tetragonal ErPd2Si2 (I4/mmm) / r²SCAN / shortest Si–Si bond length: 2.30 Å / d_NN(Pd–Si): 2.44 Å / d_NN(Er–Si): 3.12 Å
tetragonal KIrGe (P4/nmm) / r²SCAN / d_NN(Ir–Ge): 2.46 Å / d_NN(K–Ge): 3.31 Å
trigonal Sr6IrAg (P-31c) / r²SCAN / d_NN(Sr–Ir): 2.94 Å / d_NN(Sr–Ag): 3.21 Å
orthorhombic Sr6AsS4 (Cmcm) / r²SCAN+rVV10 / d_NN(Sr–S): 2.94 Å / d_NN(Sr–As): 3.13 Å
monoclinic Mg8NiRh2 (C2/m) / r²SCAN / d_NN(Mg–Rh): 2.66 Å / d_NN(Mg–Ni): 2.70 Å
Ra2GaHP4O14 (P-1) / r²SCAN / d_NN(H–O): 1.20 Å / d_NN(P–O): 1.50 Å / d_NN(Ga–O): 1.96 Å / d_NN(Ra–O): 2.76 Å
tetragonal La2YSn2 (P4/mbm) / r²SCAN / shortest Sn–Sn bond length: 3.00 Å / d_NN(Y–Sn): 3.24 Å / d_NN(La–Sn): 3.31 Å
orthorhombic SrSb2S4 (Cmcm) / r²SCAN+rVV10 / d_NN(Sb–S): 2.62 Å / d_NN(Sr–S): 2.92 Å
triclinic C2H9FeNO7P2 (P-1) / r²SCAN+U+rVV10 / d_NN(H–O): 0.98 Å / d_NN(N–H): 1.03 Å / d_NN(H–C): 1.09 Å / d_NN(C–O): 1.45 Å / d_NN(P–O): 1.51 Å / d_NN(Fe–O): 2.02 Å
monoclinic Ca3Ni2Si4 (C2/m) / r²SCAN / d_NN(Ni–Si): 2.26 Å / d_NN(Ca–Si): 3.01 Å
hexagonal TiFeC (P-62m) / r²SCAN / d_NN(Fe–C): 2.06 Å / d_NN(Ti–C): 2.30 Å
orthorhombic PaRuV2O8 (Cmmm) / r²SCAN+U / d_NN(V–O): 1.88 Å / d_NN(Ru–O): 2.01 Å / d_NN(Pa–O): 2.11 Å
rhombohedral Ba2Pd6SbAs (R-3m) / r²SCAN / d_NN(Pd–As): 2.42 Å / d_NN(Pd–Sb): 2.61 Å / d_NN(Ba–Pd): 3.33 Å
tetragonal LaPtGe3 (I4mm) / r²SCAN / d_NN(Pt–Ge): 2.47 Å / d_NN(La–Ge): 3.27 Å
Sr11Bi10 (I4/mmm) / r²SCAN+rVV10 / d_NN(Sr–Bi): 3.17 Å / shortest Bi–Bi bond length: 3.18 Å
cubic Zr7Bi (Fm-3m) / r²SCAN / d_NN(Zr–Bi): 3.20 Å / shortest Zr–Zr bond length: 3.20 Å